| Crystal | Case | Theory | Remark | Result |
|---|---|---|---|---|
| Al<sub>2</sub>O<sub>3</sub>-covered GaN(0001) | N atom (bonded to 3 Ga at 1.84 to 1.85 Å; 2.1 Å from the defect's centre; 6.2 Å into the GaN from the interface at the N face (000-1) of GaN) at a Ga vacancy (charge -3; 6.1 Å into the GaN from the interface at the Ga face (0001) of GaN) in a stack | PBEsol ΔSCF on HSE06 geometries | atoms' shifts narrowly missed their lab check; one small model of the interface; the glass has partly ordered | core-level N 1s binding-energy shift (relative to the same atom without the defect) -2.39 eV; initial-state part of the N 1s shift (relative to the same atom without the defect) -2.43 eV; final-state (screening) part of the N 1s shift (relative to the same atom without the defect) 0.04 eV |
| aluminum nitride | Li–B complex (Li<sub>Al</sub>–B<sub>Al</sub>), charge -2, atom: N with 1 B at 1.54 Å, 2 Al at 1.86 to 1.87 Å and 1 Li at 2.12 Å, 1.5 Å from the defect | PBEsol ΔSCF on r2SCAN geometries | such values missed their lab check | core-level N 1s binding-energy shift (relative to the perfect crystal) -1.59 eV |
| clean m-ZrO<sub>2</sub>(-111) | N atom (in C2H6N; bonded to 2 C, and to Zr of the surface; N-C 1.43 to 1.45 Å, N-surface Zr 2.13 Å) of the adsorbed product of the step Hf(NMe2)3* → Hf(NMe2)2* + NMe2* (earlier: Hf(NMe2)4 dissociates at its bond to NMe2), coverage 0.75 per nm² | PBEsol ΔSCF on r2SCAN+rVV10 geometries | not checked against measurements; the product may have lower forms | core-level N 1s binding-energy shift (relative to N bonded to 2 C and Hf in gaseous Hf(NMe2)4) -0.30 eV |
| SiO2 on the polar faces of GaN | N atom (bonded to 1 Ge at 1.87 Å and 3 Ga at 1.97 to 2.02 Å; bonded to the added Ge; 1.4 Å into the GaN from the interface at the Ga face (0001) of GaN) at a Ga dangling bond (backed by three N) with Ge in place of the Ga (charge +1; spin moment 1 μB; 0.7 Å into the GaN from the interface at the Ga face (0001) of GaN) in a stack | PBEsol ΔSCF on HSE06 geometries | atoms' shifts narrowly missed their lab check; one small model of the interface; the mean of any spin-split line | core-level N 1s binding-energy shift (relative to the same atom without the defect) 0.89 eV |
| hydroxylated hexagonal La<sub>2</sub>O<sub>3</sub>(0001) surface at a coverage of 10.0 OH nm⁻² | N atom (in C7H12HfNO; bonded to 2 C and Hf, and to La of the surface) of the adsorbed product of the step O-Hf(C5H5)(NMe2)2* + H2O → O-Hf(C5H5)(NMe2)(OH)* + HNMe2 (earlier: HfCp(NMe2)3 binds at O-H and loses NMe2 as HNMe2), coverage 0.83 per nm² | HSE06 ΔSCF on r2SCAN+rVV10 geometries | not checked against measurements; one of several forms of this termination; the surface is metastable, as it has a lower form; the product may have lower forms; a little less sure, as it converged slowly | core-level N 1s binding-energy shift (relative to N bonded to 2 C and Hf in gaseous HfCp(NMe2)3, a mean over 3 such atoms) -1.53 eV |
| β-Si<sub>3</sub>N<sub>4</sub> (0001) with surface densities of 6.0 nm⁻² for OH and 6.0 nm⁻² for NH | N atom (in C10H31N5Ta, which has no bond to the surface; bonded to H, 2 C and Ta; donating an H bond to O) of reacted Ta(NMe2)5 (turned into C10H31N5Ta (with H from the slab, with no bond to the surface)), coverage 0.67 per nm² | PBEsol ΔSCF on r2SCAN+rVV10 geometries | not checked against measurements; the surface is metastable, as it has a lower form; other products may be lower | core-level N 1s binding-energy shift (relative to N bonded to 2 C and Ta in gaseous Ta(NMe2)5, a mean over 5 such atoms) 2.13 eV |
| Si<sub>3</sub>N<sub>4</sub>/Si(111) interface | N atom (bonded to 1 H at 1.02 Å and 2 Si at 1.67 to 1.72 Å; 5.7 Å from the defect's centre; 1.5 Å into the amorphous Si3N4 from the interface) at an N vacancy (charge -1; 1.2 Å into the amorphous Si3N4 from the interface) in a stack | PBEsol ΔSCF on HSE06 geometries | atoms' shifts narrowly missed their lab check; one small model of the interface | core-level N 1s binding-energy shift (relative to the mean line inside the amorphous Si3N4 without the defect) -0.17 eV; initial-state part of the N 1s shift (relative to the mean line inside the amorphous Si3N4 without the defect) -0.23 eV; final-state (screening) part of the N 1s shift (relative to the mean line inside the amorphous Si3N4 without the defect) 0.06 eV |
| clean Si-Co-Si trilayer-terminated CoSi<sub>2</sub>(111) | N atom (bonded to 2 C and Ta, and to Si of the surface) of intact adsorbed Ta(NMe2)5, coverage 0.91 per nm² | r2SCAN ΔSCF on r2SCAN+rVV10 geometries | not checked against measurements; at best metastable, as a reacted form is lower | core-level N 1s binding-energy shift (relative to N bonded to 2 C and Ta in gaseous Ta(NMe2)5, a mean over 5 such atoms, after adding the adsorbate-free surface's work function) 1.38 eV; initial-state part of the N 1s shift (relative to N bonded to 2 C and Ta in gaseous Ta(NMe2)5, a mean over 5 such atoms, after adding the adsorbate-free surface's work function) 3.35 eV; final-state (screening) part of the N 1s shift (relative to N bonded to 2 C and Ta in gaseous Ta(NMe2)5, a mean over 5 such atoms, after adding the adsorbate-free surface's work function) -1.97 eV |
| bare Si(100) slab with p(2×2) dimer buckling | N atom (bonded to 2 C and Ta, and to Si of the surface; N-C 1.48 Å, N-Ta 2.47 Å, N-surface Si 1.89 Å) of intact adsorbed Ta(NMe2)5, coverage 0.85 per nm² | r2SCAN ΔSCF on r2SCAN+rVV10 geometries | not checked against measurements; partly dissociated, with a bond stretched by over 18%; at best metastable, as a reacted form is lower | core-level N 1s binding-energy shift (relative to N bonded to 2 C and Ta in gaseous Ta(NMe2)5, a mean over 5 such atoms) 1.83 eV; initial-state part of the N 1s shift (relative to N bonded to 2 C and Ta in gaseous Ta(NMe2)5, a mean over 5 such atoms) 3.42 eV; final-state (screening) part of the N 1s shift (relative to N bonded to 2 C and Ta in gaseous Ta(NMe2)5, a mean over 5 such atoms) -1.59 eV |
| clean m-HfO<sub>2</sub>(001) | N atom (bonded to N) of intact adsorbed N2, coverage 0.95 per nm² | r2SCAN ΔSCF on r2SCAN+rVV10 geometries | not checked against measurements; the surface is metastable, as it has a lower form; less sure, as electrons probably drifted into a level that the hole pulls down | core-level N 1s binding-energy shift (relative to N bonded to N in gaseous N2) -2.07 eV; final-state (screening) part of the N 1s shift (relative to N bonded to N in gaseous N2) -3.47 eV |
| bare, unpassivated (110) GaAs | N atom (in H3N2; bonded to 2 H and N, and to Ga of the surface) of the adsorbed product of the step N2H4 → NHNH2* + H* (N2H4 dissociates at a bond to H), coverage 0.74 per nm² | r2SCAN ΔSCF on r2SCAN+rVV10 geometries | not checked against measurements; the product may have lower forms | core-level N 1s binding-energy shift (relative to N bonded to 2 H and N in gaseous N2H4) -0.67 eV; initial-state part of the N 1s shift (relative to N bonded to 2 H and N in gaseous N2H4) 2.52 eV; final-state (screening) part of the N 1s shift (relative to N bonded to 2 H and N in gaseous N2H4) -3.19 eV |
| clean (010) face of orthorhombic NiSi (Pnma, shortest axis b) | N atom (in C6H18N3Sn; bonded to 2 C and Sn) of reacted Sn(NMe2)4 (split into C6H18N3Sn (on Ni and Si) and C2H6N (on Si)), coverage 0.44 per nm² | PBEsol ΔSCF on r2SCAN+rVV10 geometries | not checked against measurements; the thin slab distorts; the surface is metastable, as it has a lower form; other products may be lower; a charge-transfer final state, so the main line may lie higher | core-level N 1s binding-energy shift (relative to N bonded to 2 C and Sn in gaseous Sn(NMe2)4, after adding the adsorbate-free surface's work function) -0.69 eV |
| amorphous Ta<sub>2</sub>O<sub>5</sub> surface with OH at an areal density of 4.7 nm⁻² | N atom (in C9H24N3Zr; bonded to 2 C and Zr; N-C 1.45 to 1.46 Å, N-Zr 2.07 Å) of the adsorbed product of the step O-H* + Zr(NEtMe)4 → O-Zr(NEtMe)3* + HNEtMe, coverage 0.79 per nm² | r2SCAN ΔSCF on r2SCAN+rVV10 geometries | not checked against measurements; one small patch, and a learned potential made the glass; the surface is metastable, as it has a lower form; the product may have lower forms | core-level N 1s binding-energy shift (relative to N bonded to 2 C and Zr in gaseous Zr(NEtMe)4) -0.68 eV; initial-state part of the N 1s shift (relative to N bonded to 2 C and Zr in gaseous Zr(NEtMe)4) 0.12 eV; final-state (screening) part of the N 1s shift (relative to N bonded to 2 C and Zr in gaseous Zr(NEtMe)4) -0.80 eV |
| Si3N4 on the polar faces of GaN | N atom (bonded to 3 Si at 1.71 to 1.77 Å; 3.6 Å from the defect's centre; 5.3 Å into the amorphous Si3N4 from the interface at the N face (000-1) of GaN) at an N vacancy (charge +1; 3.7 Å into the amorphous Si3N4 from the interface at the Ga face (0001) of GaN) in a stack | r2SCAN ΔSCF on HSE06 geometries | atoms' shifts narrowly missed their lab check; one small model of the interface; includes a wider rearrangement of the stack; a lower structure may be missing | core-level N 1s binding-energy shift (relative to the same atom without the defect) 0.07 eV |
| bare, unpassivated (10-10) GaN | N atom (in H7NSi3; bonded to 3 Si) of reacted trisilylamine (split into H7NSi3 (on N) and 2 × H (on Ga)), coverage 1.01 per nm² | r2SCAN ΔSCF on r2SCAN+rVV10 geometries | not checked against measurements; other products may be lower | core-level N 1s binding-energy shift (relative to N bonded to 3 Si in gaseous SiH3(NSi2H6)) -0.69 eV; initial-state part of the N 1s shift (relative to N bonded to 3 Si in gaseous SiH3(NSi2H6)) 0.82 eV; final-state (screening) part of the N 1s shift (relative to N bonded to 3 Si in gaseous SiH3(NSi2H6)) -1.51 eV |
| indium phosphide | N–Cd complex (N<sub>P</sub>–Cd<sub>In</sub>), charge -1, atom: N with 3 In at 2.20 to 2.21 Å and 1 Cd at 2.30 Å, part of the defect | HSE06 ΔSCF on r2SCAN geometries | such values missed their lab check; one k-point can split like atoms by about 0.3 eV | core-level N 1s binding-energy shift (relative to N on P's site at charge 0) -0.57 eV |